Q: What does r²SCAN+rVV10 give for the (100) surface of strontium tellurate (SrTeO4) in #14?
A: The γ_surf is 0.74 J/m2.

Task: estimate the DFT-r2SCAN result for the (201) surface of Y2Si in #62.
Answer: γ_surf 1.11 J/m2

Task: estimate the r²SCAN+rVV10 result for the (021) surface of tetraarsenic tetraselenide (As4Se4) in #14.
Answer: γ_surf 0.18 J/m2

Q: What does DFT-r2SCAN give for the (10-13) surface of PbAuSm in #186?
A: The γ_surf is 1.01 J/m2.

Task: estimate the DFT-r2SCAN result for the (021) surface of ordered Sc0.125Al0.875N in #8.
Answer: γ_surf 2.13 J/m2

Task: estimate the DFT-r2SCAN result for the (213) surface of Co3Ti2Sc in #123.
Answer: γ_surf 2.42 J/m2

Task: estimate the DFT-r2SCAN result for the (10-13) surface of TbAl2Si2 in P-3m1.
Answer: γ_surf 0.91 J/m2

Q: What does r²SCAN+rVV10 give for the (110) surface of SnMgK2Te4 in #121 (remark: may be polar)?
A: The γ_surf is 0.72 J/m2.

Task: estimate the DFT-r2SCAN result for the (20-21) surface of Zr6N in P-31m.
Answer: γ_surf 1.93 J/m2

Task: estimate the r²SCAN+rVV10 result for the (10-13) surface of BiTeI in P3m1.
Answer: γ_surf 0.32 J/m2

Q: What does DFT-r2SCAN give for the (100) surface of Ba7VO16 in #8 (remark: may be polar)?
A: The γ_surf is 0.31 J/m2.

Task: estimate the r²SCAN+rVV10 result for the (112) surface of ordered InSb0.5As0.5 in #115.
Answer: γ_surf 0.58 J/m2

Task: estimate the r²SCAN+rVV10 result for the (20-21) surface of GaAu2Mg in #194.
Answer: γ_surf 1.27 J/m2

Q: What does DFT-r2SCAN give for the (211) surface of CsCl-type CdY?
A: The γ_surf is 1.16 J/m2.

Task: estimate the DFT-r2SCAN result for the (11-21) surface of ZnPdGd in #189.
Answer: γ_surf 1.13 J/m2

Task: estimate the DFT-r2SCAN result for the (100) surface of Hf6Ni8Be15 in Fm-3m (no spin).
Answer: γ_surf 2.41 J/m2

Q: What does r²SCAN+rVV10 give for the (10-4) surface of Pd7Se2 in #14?
A: The γ_surf is 1.23 J/m2.

Task: estimate the DFT-r2SCAN result for the (321) surface of Al6Sr4O12Se in #217 (remark: may be polar).
Answer: γ_surf 1.32 J/m2

Task: estimate the DFT-r2SCAN result for the (101) surface of WNbB in #63.
Answer: γ_surf 3.30 J/m2

Task: estimate the r²SCAN+rVV10 result for the (110) surface of chalcopyrite copper gallium sulfide in #122.
Answer: γ_surf 0.70 J/m2

Q: What does DFT-r2SCAN give for the (102) surface of Sr3Pt2Ga in Pnma?
A: The γ_surf is 0.57 J/m2.

Task: estimate the r²SCAN+rVV10 result for the (11-20) surface of Ti3NiZn2 in P-3m1.
Answer: γ_surf 2.01 J/m2

Q: What does r²SCAN+rVV10 give for the (11-20) surface of BiCuTe2 in P3m1?
A: The γ_surf is 0.44 J/m2.

Q: What does r²SCAN+rVV10 give for the (101) surface of ZnAuSc2 in #123?
A: The γ_surf is 1.65 J/m2.